Within r2SCAN+rVV10, perovskite CaTiO3 with 1 Sc for Ti and 1 interstitial H in 8 formula units (lowest arrangement found, stress-free, space group P1, pseudocubic axes a ≤ b ≤ c) (remark: not checked against measurements; the cell is polar, so this may be a frozen ferroelectric's response; includes local shifts around the defects) is found to have a point-charge polarization with formal ionic charges of 9.7 μC cm⁻².
Within LDA, TiO₂ (anatase, 16 f.u.) with Ti partially replaced by 1 In and 1 Sb (zero-stress geometry in Pm, lowest-energy atomic arrangement found, directions of the perfect anatase cell, taking a ≤ b) (remark: not checked against measurements; functionals disagree on whether it's polar; the cell is polar, so this may be a frozen ferroelectric's response; includes local shifts around the defects) is found to have a point-charge polarization with formal ionic charges of 1.1 μC cm⁻².
SrZrO₃ (perovskite, 8 f.u.) with Zr-for-Sr substitution (×1) and Sr vacancy (×1) (most stable configuration found, relaxed to zero stress, Pmm2, a_pc ≤ b_pc ≤ c_pc) was studied in PBEsol (remark: not checked against measurements; the cell is polar, so this may be a frozen ferroelectric's response; includes local shifts around the defects), where its point-charge polarization with formal ionic charges equals 11.7 μC cm⁻².
Within r2SCAN+rVV10, (Sb, N) co-doped rutile TiO₂ with 1 Sb replacing Ti and 1 N replacing O in 16 formula units (minimum-energy configuration among those tried, full stress relaxation, space group 42, ideal-rutile a ≤ b) (remark: not checked against measurements; functionals disagree on whether it's polar; the cell is polar, so this may be a frozen ferroelectric's response; undoped rutile TiO2 comes out much too soft; includes local shifts around the defects) is found to have a point-charge polarization with formal ionic charges of 3.9 μC cm⁻².